Relaxed structures from a DFT study of Sc on Ge's site in GeSi3 (P-4m2)

They can include metastable forms and reference structures, such as a clean host or a free molecule. Learned potentials proposed many of the starting structures, and made any amorphous part.

A periodic cell (Ge11ScSi36, charge -1), relaxed in r2SCAN with forces of up to 0.23 eV/Å left:
48
Lattice="-3.8855 -7.7711 -5.4926 3.8855 -7.7711 5.4926 -7.7711 3.8855 5.4926" pbc="T T T"
Sc -3.892 -7.753 -5.459
Si -1.916 -9.758 -2.696
Si -5.846 -5.801 -2.701
Si -1.916 -5.773 -2.69
Si -1.934 -11.707 -1.402
Si -5.82 -7.779 -1.41
Si -1.921 -7.765 -1.426
Si -5.843 -3.876 -1.364
Si -1.919 -3.851 -1.374
Ge -0.008 -11.708 -0.005
Ge -3.858 -7.762 -0.028
Ge -0.004 -7.778 -0.006
Ge -7.784 -3.883 0.018
Ge -3.871 -3.89 0.012
Si -0.014 -9.749 1.335
Si -0.019 -5.816 1.339
Si -3.862 -9.705 1.353
Si -7.783 -5.843 1.399
Si -3.882 -5.84 1.398
Si -7.792 -1.941 1.406
Si -3.873 -1.949 1.398
Si 0.014 -13.469 1.57
Si 0.004 -2.084 1.558
Si -5.792 -9.718 2.684
Si -1.936 -9.735 2.728
Si -5.834 -5.85 2.74
Si -1.938 -5.839 2.739
Si 1.896 -5.824 2.682
Si -5.828 -1.945 2.735
Si -1.965 -1.993 2.801
Si -5.705 -11.676 3.939
Si 1.834 -7.803 3.907
Si -5.843 -7.808 4.068
Si -1.951 -7.795 4.066
Si -5.832 -3.899 4.075
Si -1.976 -3.925 4.123
Si -5.816 0.001 4.065
Ge 0.012 -7.805 5.439
Ge -3.896 -7.799 5.462
Ge -3.91 -3.926 5.519
Ge 0.003 -3.908 5.487
Ge -7.753 0.033 5.484
Ge -3.879 -0.012 5.485
Si 0.031 -5.876 6.849
Si -3.894 -5.882 6.883
Si -3.892 -1.956 6.881
Si -5.867 -5.882 8.175
Si -1.897 -5.864 8.172
